Relaxed structures from a DFT study of the reaction O-H* + Si2Cl6 → O-Si(SiCl3)Cl2* + HCl (first ligand exchange; SiCl3 = trichlorosilyl) on hydroxylated α-Al2O3(0001), with 5.1 terminal OH and 5.1 bridging OH per nm²

They can include metastable forms, forms that only their symmetry keeps from distorting, and reference structures, such as a clean host or a free molecule. Many lattices were held, and may come from another functional. Learned potentials proposed many of the starting structures, and made any amorphous part.

A slab (56 Al, 6 Cl, 28 H, 98 O and 2 Si atoms), relaxed in r2SCAN+rVV10 with the first 56 atoms held:
190
Lattice="12.5758 0 0 -6.2879 10.891 0 0 0 30" pbc="T T F"
H 12.078 0.426 6.001
H 7.579 1.984 6.002
H 3.086 3.545 6.004
H -1.402 5.098 6.001
H 6.686 6.653 6.001
H 2.189 8.203 6
H -2.3 9.76 6
O 7.993 1.37 6.608
O 3.509 2.935 6.608
O -0.982 4.489 6.608
O 7.103 6.042 6.608
O 2.608 7.594 6.608
O -1.886 9.149 6.608
O 6.199 10.703 6.608
H 1.772 1.181 8.071
H 9.855 2.739 8.071
H 5.36 4.297 8.069
H 0.868 5.855 8.068
H -3.622 7.409 8.068
H 4.464 8.963 8.068
H -0.028 10.52 8.068
Al 7.934 1.521 8.303
Al 3.443 3.078 8.302
Al -1.048 4.634 8.303
Al 7.036 6.189 8.303
Al 2.545 7.744 8.302
Al -1.947 9.3 8.302
Al 6.138 10.856 8.303
O 1.209 1.086 8.858
O 9.294 2.642 8.858
O 4.803 4.198 8.859
O 0.311 5.755 8.858
O -4.18 7.31 8.858
O 3.904 8.866 8.857
O -0.588 10.422 8.856
O 10.981 0.625 9.012
O 3.784 1.529 9.038
O 6.489 2.181 9.012
O -0.707 3.085 9.038
O 1.997 3.737 9.012
O 7.378 4.64 9.038
O -2.493 5.293 9.012
O 2.887 6.196 9.038
O 5.591 6.848 9.012
O -1.605 7.752 9.038
O 1.1 8.405 9.012
O 6.479 9.307 9.038
O -3.392 9.96 9.012
O 1.988 10.864 9.038
Al 5.336 1.127 9.858
Al 0.844 2.683 9.858
Al 8.929 4.239 9.858
Al 4.438 5.794 9.858
Al -0.054 7.351 9.858
Al -4.545 8.906 9.858
Al 3.54 10.462 9.858
Al 2.732 0.52 10.201
Al 10.816 2.076 10.199
Al 6.323 3.633 10.2
Al 1.833 5.188 10.2
Al -2.658 6.745 10.2
Al 5.427 8.299 10.201
Al 0.935 9.855 10.199
O 4.306 0.08 11.094
O 6.743 0.548 11.123
O 9.605 0.966 11.138
O -0.189 1.638 11.093
O 2.252 2.105 11.123
O 5.115 2.52 11.138
O 7.898 3.194 11.097
O 10.337 3.66 11.127
O 0.624 4.075 11.14
O 3.407 4.749 11.095
O 5.848 5.217 11.13
O 8.71 5.63 11.142
O -1.084 6.302 11.096
O 1.356 6.771 11.127
O 4.219 7.186 11.142
O 7 7.858 11.096
O -3.138 8.326 11.126
O -0.272 8.743 11.136
O 2.509 9.415 11.096
O 4.946 9.884 11.123
O -4.765 10.298 11.136
Al 12.56 0.006 11.947
Al 8.066 1.56 11.946
Al 3.574 3.117 11.951
Al -0.913 4.671 11.954
Al 7.171 6.23 11.957
Al 2.679 7.783 11.959
Al -1.811 9.338 11.952
Al 5.4 1.029 12.456
Al 0.912 2.587 12.457
Al 8.996 4.143 12.451
Al 4.504 5.704 12.459
Al 0.021 7.253 12.458
Al -4.477 8.814 12.459
Al 3.606 10.362 12.455
O 8.356 0.07 13.268
O 11.214 0.487 13.278
O 1.081 0.956 13.302
O 3.863 1.625 13.271
O 6.73 2.045 13.276
O 9.169 2.518 13.325
O -0.629 3.183 13.277
O 2.236 3.599 13.282
O 4.675 4.069 13.308
O 7.462 4.742 13.281
O -2.255 5.153 13.288
O 0.189 5.621 13.319
O 2.967 6.296 13.277
O 5.834 6.715 13.295
O 8.269 7.177 13.319
O -1.521 7.853 13.259
O 1.343 8.266 13.286
O 3.777 8.733 13.316
O 6.551 9.402 13.261
O -3.148 9.824 13.28
O -0.712 10.291 13.312
Al 2.651 0.514 14.218
Al 10.747 2.059 14.216
Al 6.238 3.632 14.198
Al 1.766 5.18 14.23
Al -2.724 6.746 14.195
Al 5.345 8.302 14.218
Al 0.859 9.844 14.215
Al 8.127 1.453 14.533
Al 3.642 3.019 14.545
Al -1.741 9.246 14.548
Al 6.336 10.796 14.533
Al -0.837 4.58 14.55
Al 7.232 6.153 14.561
Al 2.754 7.687 14.561
O -4.696 10.391 15.336
O 6.976 0.409 15.392
O 9.673 1.073 15.378
O 2.491 1.968 15.398
O 5.197 2.609 15.358
O -1.994 3.525 15.414
O 0.702 4.165 15.383
O 6.092 5.08 15.406
O 8.798 5.719 15.378
O 1.594 6.638 15.411
O 4.312 7.275 15.377
O -2.897 8.175 15.377
O -0.189 8.835 15.362
O 5.175 9.753 15.39
O -0.32 1.497 15.533
O 3.274 4.617 15.532
O -1.21 6.179 15.544
O 7.741 3.051 15.558
O 6.904 7.742 15.608
O 2.392 9.283 15.572
O -2.116 10.816 15.588
Al 9.098 4.154 16.013
Al 5.526 1.06 16.111
Al 1.043 2.612 16.113
Al 4.638 5.724 16.128
Al 0.148 7.298 16.123
Al -4.304 8.884 16.125
Al 3.744 10.416 16.129
H 7.134 2.944 16.315
H -1.793 6.14 16.32
H 11.768 1.34 16.362
H 2.766 4.505 16.356
H 6.314 7.64 16.375
H 1.839 9.163 16.365
H -2.637 10.655 16.403
O 5.54 1.29 17.791
O 0.892 2.689 17.802
O 9.204 3.781 17.788
O 4.435 5.735 17.807
O 0.009 7.493 17.8
O -4.073 9.322 17.753
O 3.835 10.476 17.815
H 9.695 2.948 17.972
H 9.723 0.182 18.449
H 1.28 2.07 18.421
Cl 7.975 6.151 18.377
H -3.726 8.729 18.422
H 5.894 0.699 18.456
H 5.009 5.323 18.455
H 0.308 6.9 18.49
Si 8.588 4.277 19.365
Cl 6.666 3.767 19.875
Cl -0.607 4.813 19.907
Cl 9.405 2.241 19.994
Si -2.405 5.282 20.772
Cl -2.534 7.313 20.898
Cl -2.491 4.535 22.655

A slab (56 Al, 6 Cl, 28 H, 98 O and 2 Si atoms), relaxed in r2SCAN+rVV10 with the first 56 atoms held:
190
Lattice="12.5758 0 0 -6.2879 10.891 0 0 0 30" pbc="T T F"
H 12.078 0.426 6.001
H 7.579 1.984 6.002
H 3.086 3.545 6.004
H -1.402 5.098 6.001
H 6.686 6.653 6.001
H 2.189 8.203 6
H -2.3 9.76 6
O 7.993 1.37 6.608
O 3.509 2.935 6.608
O -0.982 4.489 6.608
O 7.103 6.042 6.608
O 2.608 7.594 6.608
O -1.886 9.149 6.608
O 6.199 10.703 6.608
H 1.772 1.181 8.071
H 9.855 2.739 8.071
H 5.36 4.297 8.069
H 0.868 5.855 8.068
H -3.622 7.409 8.068
H 4.464 8.963 8.068
H -0.028 10.52 8.068
Al 7.934 1.521 8.303
Al 3.443 3.078 8.302
Al -1.048 4.634 8.303
Al 7.036 6.189 8.303
Al 2.545 7.744 8.302
Al -1.947 9.3 8.302
Al 6.138 10.856 8.303
O 1.209 1.086 8.858
O 9.294 2.642 8.858
O 4.803 4.198 8.859
O 0.311 5.755 8.858
O -4.18 7.31 8.858
O 3.904 8.866 8.857
O -0.588 10.422 8.856
O 10.981 0.625 9.012
O 3.784 1.529 9.038
O 6.489 2.181 9.012
O -0.707 3.085 9.038
O 1.997 3.737 9.012
O 7.378 4.64 9.038
O -2.493 5.293 9.012
O 2.887 6.196 9.038
O 5.591 6.848 9.012
O -1.605 7.752 9.038
O 1.1 8.405 9.012
O 6.479 9.307 9.038
O -3.392 9.96 9.012
O 1.988 10.864 9.038
Al 5.336 1.127 9.858
Al 0.844 2.683 9.858
Al 8.929 4.239 9.858
Al 4.438 5.794 9.858
Al -0.054 7.351 9.858
Al -4.545 8.906 9.858
Al 3.54 10.462 9.858
Al 2.732 0.519 10.201
Al 10.816 2.076 10.201
Al 6.325 3.633 10.202
Al 1.833 5.188 10.198
Al -2.66 6.745 10.2
Al 5.426 8.301 10.203
Al 0.935 9.855 10.2
O 4.308 0.078 11.092
O 6.747 0.549 11.127
O 9.609 0.966 11.143
O -0.189 1.635 11.095
O 2.251 2.102 11.12
O 5.119 2.52 11.136
O 7.898 3.193 11.102
O 10.333 3.66 11.125
O 0.623 4.074 11.134
O 3.409 4.748 11.092
O 5.85 5.218 11.131
O 8.706 5.631 11.143
O -1.088 6.303 11.092
O 1.354 6.77 11.118
O 4.219 7.187 11.139
O 6.998 7.861 11.101
O -3.14 8.326 11.125
O -0.274 8.743 11.134
O 2.51 9.417 11.094
O 4.949 9.888 11.129
O -4.766 10.297 11.141
Al 3.576 3.114 11.944
Al -0.915 4.673 11.943
Al 2.675 7.783 11.948
Al 12.563 0.007 11.96
Al 8.069 1.558 11.957
Al 7.171 6.232 11.961
Al -1.812 9.337 11.953
Al 5.411 1.027 12.457
Al 0.911 2.59 12.453
Al 8.992 4.142 12.455
Al 4.506 5.701 12.457
Al 0.014 7.254 12.452
Al -4.481 8.813 12.461
Al 3.61 10.366 12.458
O 8.362 0.075 13.274
O 11.219 0.492 13.301
O 1.078 0.957 13.305
O 3.872 1.625 13.255
O 6.735 2.047 13.288
O 9.17 2.515 13.332
O -0.637 3.181 13.261
O 2.239 3.598 13.27
O 4.681 4.069 13.309
O 7.461 4.74 13.293
O -2.265 5.154 13.287
O 0.185 5.622 13.298
O 2.968 6.291 13.269
O 5.831 6.714 13.295
O 8.265 7.177 13.325
O -1.528 7.852 13.262
O 1.338 8.261 13.267
O 3.785 8.734 13.309
O 6.554 9.411 13.28
O -3.15 9.823 13.279
O -0.707 10.288 13.315
Al 2.656 0.512 14.196
Al 10.747 2.069 14.219
Al 6.242 3.632 14.21
Al 1.759 5.177 14.219
Al -2.732 6.743 14.213
Al 5.347 8.308 14.222
Al 0.868 9.837 14.224
Al 3.651 3.017 14.532
Al -0.85 4.581 14.524
Al 2.748 7.682 14.537
Al -1.741 9.244 14.548
Al 8.142 1.456 14.554
Al 7.222 6.146 14.566
Al -6.236 10.818 14.566
O 0.683 4.175 15.339
O 6.983 0.411 15.4
O 9.699 1.063 15.401
O 2.504 1.948 15.36
O 5.201 2.611 15.364
O -1.993 3.526 15.404
O 6.074 5.084 15.423
O 8.778 5.734 15.405
O 1.596 6.636 15.396
O 4.301 7.282 15.373
O -2.902 8.187 15.389
O -0.199 8.828 15.371
O 5.183 9.768 15.428
O -4.682 10.395 15.353
O 3.256 4.587 15.542
O -1.222 6.177 15.512
O 2.356 9.275 15.478
O -0.264 1.53 15.601
O 7.772 3.052 15.594
O 6.881 7.743 15.592
O -2.106 10.826 15.57
Al 5.534 1.063 16.109
Al 1.109 2.668 16.101
Al 9.128 4.172 16.063
Al 4.596 5.722 16.114
Al 0.148 7.281 16.103
Al -4.326 8.872 16.119
Al 3.699 10.377 16.114
H -1.738 6.088 16.33
H 1.903 9.174 16.338
H -0.836 1.447 16.392
H 7.173 2.934 16.352
H 2.77 4.423 16.382
H 6.282 7.659 16.353
H -2.664 10.707 16.36
O 1.474 3.12 17.712
O 3.239 10.06 17.724
O 5.511 1.268 17.802
O 9.27 4.155 17.805
O 4.371 5.797 17.796
O -0.069 7.302 17.789
O -4.243 9.172 17.793
H 10.363 2.786 18.175
H 1.96 2.553 18.312
H 5.931 0.659 18.41
H 4.73 5.186 18.437
H 0.453 6.792 18.41
H -3.842 8.58 18.431
H 3.517 10.531 18.507
Cl 11.146 1.801 18.556
Cl 7.306 6.164 18.878
Si 8.688 4.692 19.207
Cl -0.411 4.861 20.146
Cl 7.76 3.143 20.154
Cl -2.223 7.638 20.388
Si -2.244 5.611 20.608
Cl -2.681 5.176 22.545

A slab (56 Al, 6 Cl, 28 H, 98 O and 2 Si atoms), relaxed in r2SCAN+rVV10 with the first 56 atoms held:
190
Lattice="12.5758 0 0 -6.2879 10.891 0 0 0 30" pbc="T T F"
H 12.078 0.426 6
H 7.579 1.984 6.002
H 3.086 3.545 6.004
H -1.402 5.098 6.001
H 6.686 6.653 6.001
H 2.189 8.203 6
H -2.3 9.76 6
O 7.993 1.371 6.608
O 3.509 2.935 6.607
O -0.982 4.489 6.608
O 7.103 6.043 6.608
O 2.608 7.594 6.608
O -1.886 9.149 6.608
O 6.199 10.703 6.608
H 1.772 1.181 8.071
H 9.855 2.739 8.071
H 5.36 4.297 8.069
H 0.868 5.855 8.068
H -3.622 7.409 8.069
H 4.464 8.963 8.069
H -0.028 10.52 8.068
Al 7.934 1.521 8.303
Al 3.443 3.078 8.303
Al -1.048 4.633 8.303
Al 7.036 6.189 8.303
Al 2.545 7.744 8.303
Al -1.947 9.3 8.302
Al 6.138 10.855 8.303
O 1.209 1.086 8.858
O 9.293 2.642 8.858
O 4.803 4.198 8.859
O 0.311 5.755 8.858
O -4.18 7.31 8.858
O 3.904 8.866 8.857
O -0.588 10.422 8.857
O 10.981 0.625 9.012
O 3.784 1.529 9.037
O 6.489 2.181 9.012
O -0.707 3.085 9.038
O 1.997 3.737 9.011
O 7.378 4.64 9.038
O -2.493 5.293 9.012
O 2.887 6.196 9.038
O 5.591 6.848 9.012
O -1.605 7.752 9.038
O 1.1 8.405 9.012
O 6.479 9.307 9.038
O -3.392 9.96 9.012
O 1.988 10.864 9.038
Al 5.336 1.127 9.858
Al 0.844 2.683 9.858
Al 8.929 4.239 9.858
Al 4.438 5.794 9.858
Al -0.054 7.351 9.858
Al -4.545 8.906 9.858
Al 3.539 10.462 9.858
Al 2.733 0.521 10.204
Al 10.812 2.078 10.196
Al 6.322 3.634 10.2
Al 1.834 5.187 10.2
Al -2.66 6.747 10.202
Al 5.429 8.297 10.204
Al 0.935 9.854 10.196
O 4.299 0.078 11.109
O 6.737 0.538 11.108
O 9.609 0.956 11.12
O -0.189 1.64 11.097
O 2.253 2.106 11.13
O 5.106 2.519 11.131
O 7.894 3.197 11.086
O 10.339 3.67 11.114
O 0.621 4.076 11.141
O 3.407 4.748 11.1
O 5.845 5.219 11.129
O 8.71 5.641 11.137
O -1.089 6.31 11.101
O 1.352 6.766 11.122
O 4.222 7.186 11.139
O 7.004 7.864 11.109
O -3.134 8.336 11.145
O -0.275 8.742 11.144
O 2.512 9.407 11.089
O 4.954 9.88 11.128
O -4.763 10.3 11.152
Al 8.063 1.556 11.929
Al 2.68 7.775 11.94
Al 12.556 0.009 11.954
Al 3.584 3.122 11.956
Al -0.923 4.678 11.952
Al 7.173 6.225 11.966
Al -1.806 9.338 11.979
Al 5.399 1.029 12.45
Al 0.905 2.6 12.447
Al 3.61 10.362 12.445
Al 8.987 4.145 12.452
Al 4.522 5.69 12.47
Al 0.005 7.254 12.455
Al -4.472 8.818 12.474
O 8.363 0.068 13.239
O 6.705 2.021 13.24
O 9.201 2.488 13.228
O 11.221 0.479 13.281
O 1.069 0.97 13.313
O 3.863 1.63 13.288
O -0.634 3.192 13.273
O 2.232 3.601 13.284
O 4.693 4.062 13.335
O 7.461 4.779 13.258
O -2.268 5.159 13.29
O 0.175 5.624 13.313
O 2.973 6.291 13.269
O 5.833 6.728 13.296
O -1.522 7.867 13.295
O 1.344 8.254 13.267
O 3.788 8.735 13.317
O 6.565 9.416 13.301
O -3.146 9.848 13.333
O -0.711 10.289 13.326
O 8.283 7.198 13.352
Al 2.627 0.552 14.188
Al 10.727 2.079 14.181
Al 1.746 5.182 14.2
Al -2.727 6.747 14.24
Al 5.353 8.3 14.226
Al 0.883 9.837 14.174
Al 6.31 3.612 14.286
Al 8.136 1.507 14.497
Al 3.643 3.036 14.548
Al 2.754 7.676 14.532
Al -0.883 4.574 14.552
Al 7.25 6.144 14.568
Al -1.716 9.285 14.604
Al 6.327 10.811 14.56
O 9.688 1.074 15.342
O 7.705 3.026 15.316
O 7.04 0.363 15.357
O 2.479 1.981 15.407
O 5.144 2.661 15.439
O 10.532 3.533 15.422
O 0.683 4.185 15.376
O 6.085 5.118 15.421
O 8.791 5.711 15.443
O 1.6 6.628 15.394
O 4.298 7.298 15.394
O -2.876 8.218 15.442
O -0.159 8.822 15.389
O -4.669 10.437 15.39
O -0.335 1.524 15.528
O 3.258 4.633 15.537
O -1.231 6.177 15.529
O 2.381 9.263 15.496
O 5.179 9.769 15.451
O 6.891 7.762 15.579
O -1.923 10.888 15.755
Al 8.937 4.027 16.016
Al 5.75 1.206 16.101
Al 1.014 2.633 16.095
Al 4.625 5.737 16.109
Al 0.146 7.26 16.095
Al -4.325 8.891 16.127
Al 3.682 10.416 16.072
H 11.63 1.484 16.283
H 2.689 4.559 16.321
H -1.824 6.052 16.288
H 1.791 9.19 16.265
H 6.318 7.653 16.357
H -2.617 10.873 16.433
H 7.358 2.499 17.637
O 6.784 1.63 17.661
O 8.499 3.644 17.684
O 3.275 10.582 17.742
H 7.477 0.944 17.76
O 0.85 2.764 17.792
O 4.479 5.808 17.814
O 0.064 7.276 17.808
O -4.358 9.067 17.832
H 0.555 6.633 18.322
H 1.131 2.084 18.404
H 4.922 5.173 18.378
H -3.887 8.467 18.411
H 3.521 9.949 18.417
Cl 3.778 1.75 18.458
H 9.047 3.716 18.466
Cl -0.787 9.851 18.995
Si 4.725 0.611 19.884
Cl 6.24 3.843 20.392
Cl 8.241 1.199 20.555
Si 6.376 1.894 20.965
Cl 3.316 0.052 21.235
Cl 6.071 1.785 22.972

A slab (56 Al, 6 Cl, 28 H, 98 O and 2 Si atoms), relaxed in r2SCAN+rVV10 with the first 56 atoms held:
190
Lattice="12.5758 0 0 -6.2879 10.891 0 0 0 30" pbc="T T F"
H 12.078 0.426 6
H 7.579 1.984 6.002
H 3.086 3.545 6.004
H -1.402 5.098 6.001
H 6.686 6.653 6.001
H 2.189 8.203 6
H -2.3 9.76 6
O 7.993 1.371 6.608
O 3.509 2.935 6.607
O -0.982 4.489 6.608
O 7.103 6.043 6.608
O 2.608 7.594 6.608
O -1.886 9.149 6.608
O 6.199 10.703 6.608
H 1.772 1.181 8.071
H 9.855 2.739 8.071
H 5.36 4.297 8.069
H 0.868 5.855 8.068
H -3.622 7.409 8.069
H 4.464 8.963 8.069
H -0.028 10.52 8.068
Al 7.934 1.521 8.303
Al 3.443 3.078 8.303
Al -1.048 4.633 8.303
Al 7.036 6.189 8.303
Al 2.545 7.744 8.303
Al -1.947 9.3 8.302
Al 6.138 10.855 8.303
O 1.209 1.086 8.858
O 9.293 2.642 8.858
O 4.803 4.198 8.859
O 0.311 5.755 8.858
O -4.18 7.31 8.858
O 3.904 8.866 8.857
O -0.588 10.422 8.857
O 10.981 0.625 9.012
O 3.784 1.529 9.037
O 6.489 2.181 9.012
O -0.707 3.085 9.038
O 1.997 3.737 9.011
O 7.378 4.64 9.038
O -2.493 5.293 9.012
O 2.887 6.196 9.038
O 5.591 6.848 9.012
O -1.605 7.752 9.038
O 1.1 8.405 9.012
O 6.479 9.307 9.038
O -3.392 9.96 9.012
O 1.988 10.864 9.038
Al 5.336 1.127 9.858
Al 0.844 2.683 9.858
Al 8.929 4.239 9.858
Al 4.438 5.794 9.858
Al -0.054 7.351 9.858
Al -4.545 8.906 9.858
Al 3.539 10.462 9.858
Al 2.731 0.519 10.198
Al 10.816 2.077 10.202
Al 6.325 3.632 10.2
Al 1.832 5.188 10.198
Al -2.657 6.744 10.202
Al 5.427 8.299 10.2
Al 0.935 9.856 10.2
O 4.304 0.08 11.092
O 6.745 0.551 11.126
O 9.607 0.966 11.141
O -0.188 1.636 11.095
O 2.251 2.101 11.119
O 5.117 2.518 11.138
O 7.898 3.195 11.101
O 10.337 3.664 11.133
O 0.623 4.075 11.136
O 3.408 4.746 11.089
O 5.85 5.215 11.129
O 8.71 5.63 11.148
O -1.087 6.303 11.098
O 1.352 6.772 11.123
O 4.221 7.188 11.134
O 7.002 7.857 11.098
O -3.138 8.326 11.127
O -0.275 8.743 11.138
O 2.509 9.416 11.094
O 4.947 9.884 11.123
O -4.765 10.297 11.137
Al 3.573 3.115 11.944
Al 2.679 7.781 11.947
Al 12.56 0.002 11.95
Al 8.069 1.562 11.955
Al -0.91 4.673 11.958
Al 7.171 6.229 11.96
Al -1.812 9.342 11.951
Al 5.405 1.032 12.456
Al 0.908 2.583 12.452
Al 8.999 4.147 12.463
Al 4.508 5.698 12.451
Al 0.013 7.258 12.459
Al -4.476 8.806 12.459
Al 3.606 10.366 12.456
O 8.356 0.072 13.274
O 11.22 0.486 13.279
O 1.082 0.952 13.309
O 3.862 1.624 13.265
O 6.731 2.05 13.29
O 9.169 2.518 13.328
O -0.628 3.185 13.272
O 2.234 3.591 13.267
O 4.675 4.064 13.304
O 7.463 4.738 13.295
O -2.256 5.161 13.311
O 0.184 5.62 13.309
O 2.972 6.297 13.251
O 5.834 6.709 13.283
O 8.271 7.173 13.33
O -1.532 7.848 13.27
O 1.342 8.272 13.278
O 3.781 8.735 13.308
O 6.559 9.404 13.266
O -3.154 9.821 13.282
O -0.716 10.295 13.306
Al 2.653 0.512 14.211
Al 10.749 2.063 14.214
Al 6.234 3.631 14.211
Al 1.767 5.173 14.196
Al -2.731 6.747 14.232
Al 5.352 8.295 14.208
Al 0.855 9.852 14.221
Al 3.641 3.012 14.535
Al 2.754 7.693 14.536
Al -1.756 9.249 14.54
Al 6.339 10.794 14.544
Al 8.136 1.464 14.551
Al -0.835 4.59 14.557
Al 7.231 6.136 14.564
O -0.211 8.845 15.341
O 6.98 0.416 15.396
O 9.685 1.058 15.371
O 2.492 1.962 15.396
O 5.193 2.614 15.368
O -1.985 3.522 15.405
O 0.709 4.159 15.367
O 6.06 5.087 15.406
O 8.79 5.725 15.417
O 1.605 6.616 15.355
O 4.304 7.282 15.362
O -2.904 8.194 15.409
O 5.18 9.745 15.392
O -4.685 10.39 15.365
O -0.317 1.494 15.545
O 3.257 4.604 15.493
O 7.769 3.059 15.608
O -1.165 6.19 15.611
O 6.875 7.731 15.557
O 2.377 9.259 15.584
O -2.115 10.841 15.556
Al 5.535 1.066 16.111
Al 1.044 2.613 16.105
Al 9.136 4.162 16.082
Al 4.588 5.725 16.095
Al 0.213 7.336 16.096
Al -4.348 8.854 16.13
Al 3.73 10.397 16.114
H 2.729 4.527 16.309
H 6.304 7.647 16.34
H -2.676 10.742 16.345
H 11.733 1.356 16.353
H 7.18 2.947 16.376
H -1.715 6.107 16.417
H 1.87 9.07 16.406
O 0.584 7.788 17.705
O 5.495 1.233 17.803
O 0.925 2.724 17.799
O 9.411 4.031 17.838
O 4.212 5.79 17.754
O -4.458 9.055 17.811
O 3.724 10.608 17.801
H 10.195 3.491 18.047
Cl 7.189 5.491 18.349
H 1.094 7.224 18.29
H 5.942 0.636 18.405
H 1.354 2.13 18.415
H 4.112 10.01 18.44
H 4.572 5.254 18.459
H -4.134 8.475 18.501
Cl -2.003 6.443 18.702
Si 8.984 5.257 19.374
Cl 11.014 2.381 19.958
Cl 7.726 2.129 20.422
Si 9.345 3.34 20.682
Cl 8.455 6.567 20.968
Cl 9.632 3.668 22.658

A slab (56 Al, 6 Cl, 28 H, 98 O and 2 Si atoms), relaxed in r2SCAN+rVV10 with the first 56 atoms held:
190
Lattice="12.5758 0 0 -6.2879 10.891 0 0 0 30" pbc="T T F"
H 12.078 0.426 6
H 7.579 1.984 6.002
H 3.086 3.545 6.004
H -1.402 5.098 6.001
H 6.686 6.653 6.001
H 2.189 8.203 6
H -2.3 9.76 6
O 7.993 1.371 6.608
O 3.509 2.935 6.607
O -0.982 4.489 6.608
O 7.103 6.043 6.608
O 2.608 7.594 6.608
O -1.886 9.149 6.608
O 6.199 10.703 6.608
H 1.772 1.181 8.071
H 9.855 2.739 8.071
H 5.36 4.297 8.069
H 0.868 5.855 8.068
H -3.622 7.409 8.069
H 4.464 8.963 8.069
H -0.028 10.52 8.068
Al 7.934 1.521 8.303
Al 3.443 3.078 8.303
Al -1.048 4.633 8.303
Al 7.036 6.189 8.303
Al 2.545 7.744 8.303
Al -1.947 9.3 8.302
Al 6.138 10.855 8.303
O 1.209 1.086 8.858
O 9.293 2.642 8.858
O 4.803 4.198 8.859
O 0.311 5.755 8.858
O -4.18 7.31 8.858
O 3.904 8.866 8.857
O -0.588 10.422 8.857
O 10.981 0.625 9.012
O 3.784 1.529 9.037
O 6.489 2.181 9.012
O -0.707 3.085 9.038
O 1.997 3.737 9.011
O 7.378 4.64 9.038
O -2.493 5.293 9.012
O 2.887 6.196 9.038
O 5.591 6.848 9.012
O -1.605 7.752 9.038
O 1.1 8.405 9.012
O 6.479 9.307 9.038
O -3.392 9.96 9.012
O 1.988 10.864 9.038
Al 5.336 1.127 9.858
Al 0.844 2.683 9.858
Al 8.929 4.239 9.858
Al 4.438 5.794 9.858
Al -0.054 7.351 9.858
Al -4.545 8.906 9.858
Al 3.539 10.462 9.858
Al 2.732 0.52 10.2
Al 10.815 2.076 10.198
Al 6.324 3.633 10.199
Al 1.832 5.189 10.2
Al -2.658 6.743 10.2
Al 5.427 8.299 10.202
Al 0.936 9.855 10.201
O 4.306 0.079 11.095
O 6.743 0.55 11.123
O 9.606 0.962 11.136
O -0.187 1.636 11.092
O 2.252 2.104 11.121
O 5.114 2.52 11.137
O 7.895 3.194 11.093
O 10.336 3.66 11.121
O 0.623 4.076 11.137
O 3.405 4.751 11.097
O 5.846 5.219 11.129
O 8.709 5.632 11.138
O -1.082 6.304 11.095
O 1.359 6.773 11.132
O 4.219 7.187 11.146
O 7 7.857 11.097
O -3.136 8.326 11.126
O -0.27 8.743 11.14
O 2.509 9.413 11.1
O 4.945 9.88 11.125
O -4.765 10.297 11.137
Al 12.559 0.004 11.946
Al 8.069 1.563 11.946
Al 3.574 3.118 11.946
Al -0.916 4.671 11.951
Al 7.173 6.228 11.958
Al 2.681 7.783 11.966
Al -1.811 9.337 11.952
Al 5.402 1.031 12.453
Al 0.91 2.586 12.452
Al 8.995 4.145 12.454
Al 4.506 5.701 12.459
Al 0.02 7.253 12.459
Al -4.475 8.81 12.458
Al 3.605 10.365 12.458
O 8.348 0.07 13.263
O 11.219 0.486 13.275
O 1.082 0.955 13.303
O 3.863 1.623 13.268
O 6.724 2.045 13.281
O 9.163 2.514 13.302
O -0.627 3.181 13.269
O 2.234 3.597 13.274
O 4.677 4.068 13.31
O 7.456 4.744 13.27
O -2.252 5.154 13.274
O 0.192 5.621 13.319
O 2.973 6.301 13.291
O 5.829 6.716 13.301
O 8.271 7.179 13.317
O -1.516 7.853 13.267
O 1.344 8.268 13.299
O 3.777 8.733 13.331
O 6.557 9.402 13.263
O -3.148 9.823 13.281
O -0.712 10.292 13.315
Al 2.652 0.513 14.212
Al 10.736 2.071 14.213
Al 6.25 3.629 14.212
Al 1.759 5.179 14.223
Al -2.725 6.732 14.211
Al 5.353 8.297 14.216
Al 0.858 9.857 14.207
Al 8.125 1.471 14.535
Al 3.636 3.014 14.532
Al -0.846 4.571 14.546
Al -1.734 9.245 14.547
Al 6.334 10.801 14.533
Al 7.248 6.14 14.558
Al 2.75 7.696 14.578
O 9.67 1.063 15.336
O -4.696 10.396 15.347
O 6.976 0.414 15.398
O 2.485 1.967 15.393
O 5.184 2.622 15.371
O -2.005 3.523 15.394
O 0.7 4.162 15.385
O 6.089 5.084 15.399
O 8.793 5.72 15.374
O 1.594 6.641 15.427
O 4.31 7.28 15.419
O -2.886 8.181 15.381
O -0.178 8.84 15.38
O 5.189 9.737 15.389
O -0.335 1.489 15.546
O 7.761 3.061 15.546
O 3.251 4.614 15.506
O -1.221 6.166 15.523
O 6.909 7.738 15.602
O 2.412 9.298 15.609
O -2.111 10.826 15.576
Al 5.527 1.075 16.111
Al 1.028 2.601 16.108
Al 9.128 4.173 16.115
Al 4.622 5.7 16.083
Al 0.127 7.281 16.115
Al -4.302 8.878 16.104
Al 3.773 10.446 16.111
H 2.721 4.513 16.318
H -1.753 6.07 16.333
H 11.727 1.353 16.368
H 7.223 2.948 16.35
H 6.316 7.642 16.366
H 1.791 9.218 16.352
H -2.649 10.684 16.381
O 5.49 1.278 17.802
O 0.921 2.65 17.807
O 9.04 4.29 17.809
O 4.488 5.493 17.791
O -0.117 7.349 17.798
O -4.096 9.235 17.762
O 3.95 10.858 17.756
H 4.785 4.623 18.09
H -3.589 8.67 18.347
H 5.844 0.659 18.44
H 1.332 1.998 18.375
H 9.464 3.678 18.412
H 0.289 6.753 18.428
H 4.367 10.302 18.415
Cl 3.03 8.071 18.833
Cl 6.69 7.244 19.288
Cl 2.036 4.971 19.602
Cl 5.967 4.042 20.083
Si 3.255 6.512 20.141
Si 5.533 6.007 20.429
Cl 2.555 7.197 21.936
Cl 6.035 6.381 22.37
